Computed values

1. interstitial O near the interface of monoclinic HfO2(001) on amorphous SiO2, 2.2 Å into the monoclinic HfO2 from interface 1, bonded to 2 Hf + 1 O at charge +2, bonded to 2 Hf + 1 Si at charge -2: HISS (remark: one site in one model; shallow levels aren't counted; the defect moves or rebonds away from this site; its depth differs with its charge) stable charge with the Fermi level at the VBM of monoclinic HfO2 2 e, stable charge with the Fermi level at the CBM of monoclinic HfO2 -2 e